Computed values

Q: What does SevenNet-l3i5 (machine-learned potential) give for MnIn2Al6 (P-62c)?
A: The GH is 8.96 GPa, the Young's modulus (Voigt–Reuss–Hill average) is 25.38 GPa, the single-crystal elastic constant C11 is 50.09 GPa, the single-crystal elastic constant C12 is 42.85 GPa, the single-crystal elastic constant C13 is 46.14 GPa and the single-crystal elastic constant C33 is 116.2 GPa.

Q: What does PET-OMat-S (machine-learned potential) give for Rh2CoSi (I4/mmm)?
A: The GH is 63.24 GPa, the Young's modulus (Voigt–Reuss–Hill average) is 172.1 GPa, the single-crystal elastic constant C11 is 232.9 GPa, the single-crystal elastic constant C12 is 180.1 GPa, the single-crystal elastic constant C13 is 193.9 GPa and the single-crystal elastic constant C33 is 258.6 GPa.

Q: What does SevenNet-0 (machine-learned potential) give for PbHg2SeTe2 (P3m1)?
A: The GH is 5.89 GPa, the Young's modulus (Voigt–Reuss–Hill average) is 16.61 GPa, the single-crystal elastic constant C11 is 40.35 GPa, the single-crystal elastic constant C12 is 25.40 GPa, the single-crystal elastic constant C13 is 24.38 GPa and the single-crystal elastic constant C33 is 44.89 GPa.

Task: estimate the PET-OMat-S (machine-learned potential) result for Gd2Ni8AlGe (Immm).
Answer: GH 60.45 GPa, Young's modulus (Voigt–Reuss–Hill average) 157.6 GPa, Hill-averaged Poisson ratio 0.304, aggregate compressional wave velocity VP 4.994 km s⁻¹, transverse sound velocity vt of the polycrystalline aggregate 2.652 km s⁻¹ and ΘD (elastic) 364.1 K